First-principles data

formula, space group, case, experiment, functional, remark, γ_surf [J/m²]
PbCu2SiS4, P3221, (10-12) surface, -, r²SCAN, -, 0.44
trigonal CuMnSb2(11-22) surface, P-3m1, -, -, r²SCAN, -, 0.69
orthorhombic Nb5RhTa6(011) surface, Immm, -, -, PBEsol, -, 2.86
orthorhombic CoMnP(101) surface, Pnma, -, -, r²SCAN, -, 1.75
Zr3GeO8, I-42m, (001) surface, -, r²SCAN, -, 1.34
orthorhombic Ge4Pd4Sc3(110) surface, Immm, -, -, r2SCAN+rVV10, -, 1.65
tetragonal AgGaMg2S4(112) surface, I-42m, -, -, r²SCAN, -, 0.75
cubic Bi4O12Si3(100) surface, I-43d, -, -, r²SCAN, -, 1.00
monoclinic MoN6Ti5(131) surface, C2/m, -, -, r²SCAN, -, 1.39
tetragonal In2Se4Te(110) surface, I4/m, -, -, r2SCAN+rVV10, -, 0.36
orthorhombic B4Co5Mg2(010) surface, Fmmm, -, -, r²SCAN, -, 2.03
trigonal GeSiTe3(10-12) surface, P-31m, -, -, r2SCAN+D4, -, 0.25
RbCOF3, P21/c, (010) surface, -, r2SCAN+rVV10, -, 0.21
orthorhombic NbO5Ta(201) surface, Pnma, -, -, r²SCAN, -, 0.58
Ag2CdSiS4, Pmn21, (120) surface, -, r2SCAN+rVV10, perhaps lowered by a distortion, 0.39
monoclinic As2S5(10-1) surface, P21/c, -, -, r2SCAN+rVV10, -, 0.15
cubic Co2MgO4(311) surface, Fd-3m, spin polarisation off, -, r²SCAN, -, 2.19
monoclinic Na2O3Zn2(11-3) surface, P21/c, -, -, r²SCAN, -, 0.75
tetragonal OsTa8(110) surface, I4/mmm, -, -, r2SCAN+rVV10, -, 3.02
triclinic Cu3MgO14V4(1-12) surface, P1, -, -, r2SCAN+U, -, 0.58
inverse spinel Fe2NiO4(110) surface, Imma, -, -, r²SCAN, -, 1.45
monoclinic N3OTi8(11-1) surface, C2/m, -, -, r²SCAN, -, 1.89
tetragonal Ga4SSb2Sn(211) surface, I-42m, -, -, r2SCAN+rVV10, -, 0.68
trigonal Ge3NbTi4(10-12) surface, P-31m, -, -, r²SCAN, -, 1.94
β-N4Si3(12-30) surface, -, -, N4Si3 (phase not stated): mean surface energy = 1.8 J/m² (clean powder surface), r²SCAN, -, 2.44
cubic B3Ca4LiN6(110) surface, Im-3m, -, -, r²SCAN, may be polar, 1.59
rhombohedral N4YZr3(01-18) surface, R-3m, -, -, r²SCAN, -, 1.48
monoclinic Ba2Sb2Sr(111) surface, P21/c, -, -, r2SCAN+rVV10, may be polar, 0.63
trigonal INaNiO6(11-22) surface, P312, spin polarisation off, -, r²SCAN, -, 0.75
monoclinic C5Nb6(10-1) surface, -, -, -, r²SCAN, -, 1.98
cubic B12BaNa(100) surface, Fm-3m, -, -, r²SCAN, -, 1.98
triclinic La7O30Ta3W4(001) surface, P-1, -, -, r²SCAN, -, 0.53